DFT results

GGA-PBE run on TiSi3O8 (P3m1) finished: directional harmonic mean hole mass ⟨1/m_h*⟩⁻¹ = 1.500 mₑ
GGA-PBE run on quartz-type gallium phosphate, under biaxial strain of +1.2% in the (0001) plane (remark: doubtful) finished: directional harmonic mean hole mass ⟨1/m_h*⟩⁻¹ = 5.865 mₑ
vdW-DF-cx run on SnPt2S2Te3Se, 2D sheet, uniaxially strained by +2.4% along a shortest lattice vector (remark: doubtful) finished: directional harmonic mean hole mass ⟨1/m_h*⟩⁻¹ = 0.878 mₑ
GGA-PBEsol run on YSc2InN4 (I4/mmm), -2.4% uniaxial strain along [110] (remark: doubtful) finished: directional harmonic mean hole mass ⟨1/m_h*⟩⁻¹ = 0.417 mₑ
r2SCAN+D3(BJ) run on ordered CdTe0.5Se0.5 (Cm), uniaxially strained by +3% along [010], zero transverse strain finished: directional harmonic mean hole mass ⟨1/m_h*⟩⁻¹ = 0.233 mₑ
PBE+D3(BJ) run on AsSbI6 (R3) finished: directional harmonic mean hole mass ⟨1/m_h*⟩⁻¹ = 0.880 mₑ
GFN1-xTB (tight binding) run on GeSi7C8 (R3m), -2% uniaxial strain along [0001] finished: directional harmonic mean hole mass ⟨1/m_h*⟩⁻¹ = 0.779 mₑ
rSCAN run on ordered Hf0.5Zr0.5O2 (Pc), constrained to the HfTiO4 lattice finished: directional harmonic mean hole mass ⟨1/m_h*⟩⁻¹ = 1.311 mₑ